Simulation summary

formula, system, method, calculated bandgap [eV]
NiPt₂Te₃, "(100) film, thickness ≈ 8 Å, indices referred to the ordered cell, S substituted for the outermost Te", PBE, 0.00